DFT results

## Ba5Bi4 in Cmce
r²SCAN+rVV10 results
effective mass of holes in the c direction: 0.36 m0
b-axis hole effective mass: 0.56 m0
a-axis hole effective mass: 4.2 m0

## PtHgMgO4 in Imma, No. 74
r²SCAN results
effective mass of holes in the c direction: 1.9 m0
a-axis hole effective mass: 2.6 m0
b-axis hole effective mass: 2.8 m0

## Bi2Ba3S7 in C2/m, No. 12
r²SCAN+rVV10 results
effective hole mass along a direction 5° from the a axis: 2.4 m0
b-axis hole effective mass: 2.4 m0
mh* (5° from c*): 10 m0

## RbCuCl3 in C2/c
r²SCAN+rVV10 results
effective hole mass along a direction 13° from the a axis: 12 m0
mh* (13° from c*): 16 m0
b-axis hole effective mass: 28 m0

## AlZnLa3S7 in P63, No. 173
r²SCAN results
hole effective mass mh* in the (001) plane: 1.2 m0
effective mass of holes in the c direction: 1.7 m0

## SnScKF6 in P3, No. 143
r²SCAN results
hole effective mass mh* in the (001) plane: 4.6 m0
effective mass of holes in the c direction: 4.7 m0

## NbGa5La3O14 in C2, No. 5
r²SCAN results
effective mass of holes in the c direction: 6.9 m0

## V2MgO2F8 in C2/m, No. 12
r²SCAN+rVV10 results
effective mass of holes in the [101] direction: 5.9 m0
b-axis hole effective mass: 35 m0
hole effective mass along a direction 9° from [10−1]: 48 m0